Simulation summary

[LDA] Cs2NiH4 (I4/mmm, #139) (remark: doubtful: it includes the strain energy of another functional's geometry): formation energy from the elements = -0.3 eV per atom
[GAM] Co8Li3ZnGe4 (I4/mmm, #139): formation energy from the elements = 0.0 eV per atom
[rVV10] C4H4BI3N2 (P-1, #2): formation energy from the elements = -0.2 eV per atom
[rSCAN] MgAs2O6 (P-31m, #162): formation energy from the elements = -1.8 eV per atom